Simulation summary

Crystal	Symmetry	System	Method	Remark	Cell spin magnetic moment [Bohr magnetons]	Maximum atom-resolved spin moment [Bohr magnetons]
Zn6Se5Te	P31m	neutral V_{Zn} defect (site 2 of 3), cell size N_atoms = 36	DFT-HSE06	doubtful: a missing or small moment may come from starting with too little spin, or none	0.000	0.002
CdCrF6	R-3	neutral Cd_{Cr} defect, cell size N_atoms = 32	DFT-PBEsol	-	4	1.204
chalcopyrite CdGeP2	I-42d	Hf substituting for Cd, 1 in 16	r2SCAN+rVV10	-	2	0.553
AlSBr	C2/m	Cd_{Al} defect, 1/12 substitution	DFT-r2SCAN	-	1	0.476
RaPdO2	Cmcm	P_{O} defect, 1/16 substitution	DFT-PBEsol	doubtful: the moment doesn't fit the electron count, so bands are partly filled on this k-mesh	0.756	0.151
MgSe2	Pnnm	neutral V_{Mg} defect, cell size N_atoms = 24	EV93	doubtful: the moment doesn't fit the electron count, so bands are partly filled on this k-mesh	0.617	0.064
ZnN6	C2	P substituting for Zn, 12.5% P	PBEsol+D3(BJ)	-	1	0.251
Ge2As2Te5	P-3m1	W_{As} defect, 1/8 substitution	HLE17	-	3	2.297
Cd3Zn4O7	Cm	neutral Zn vacancy (site 3 of 4), 28-atom cell	MS1	-	2	0.412
cadmium cyanamide	R-3m	Mn_{Cd} defect, x_Mn = 25%	DSH	-	5	4.593
antimony selenoiodide	Pnma	Te_{I} defect, x_Te = 12.5%	r2SCAN+rVV10	-	1	0.400
rock-salt PbTe	Fm-3m	Rh substituting for Pb, 1 in 16	DFT-PBEsol	doubtful	0.248	0.081
Ba2PoMnO6	Fm-3m	neutral Mn_{i} defect, cell size N_atoms = 40	TM	not the ground state; doubtful: the moment doesn't fit the electron count, so bands are partly filled on this k-mesh	17.74	3.536
Ba5Ta4O15	P-3m1	Mn substituting for Ta (3-fold site), 1 in 4	DFT-r2SCAN	-	2	1.812
Li2In2STe3	C2	Bi_{Te} defect (site 1 of 2), 1/12 substitution	DFT-PBEsol	-	1	0.325
Rb4AuICl2	P2/m	neutral V_{I} defect, cell size N_atoms = 32	DFT (LDA)	doubtful	0.478	0.045
BaSc2Se4O12	P-1	Ga_{Se} defect (site 2 of 2), 1/8 substitution	DFT-PBEsol	-	0.999	0.067
Ca5MnSe6	C2/m	neutral Se_{i} defect, cell size N_atoms = 36	DFT-r2SCAN	-	15	4.617
zirconium tetrafluoride	I41/amd	Bi_{Zr} defect, 1/8 substitution	DFT-r2SCAN	-	1	0.202
pyrite-type lead dioxide	Pa-3	Al_{Pb} defect, 1/16 substitution	AM05	doubtful: the run may have ended in a false, metastable or unconverged electronic or spin state	0.001	0.000
In2Ga4N5As	P3	neutral V_{N} defect (next to 4 Ga), cell size N_atoms = 36	DFT-HSE06	doubtful	0.000	0.000
Rb2PoBr6	I4/m	Se_{Br} defect (3-fold site), 1/24 substitution	r2SCAN+D3(BJ)-ATM	-	1	0.662
CsKCdPb	Ama2	Ba_{K} defect, x_Ba = 25%	DFT-r2SCAN	doubtful	0.410	0.034
Bi2Se2ClI	P3m1	Te_{I} defect, 1/4 substitution	mTASK	-	1.001	0.267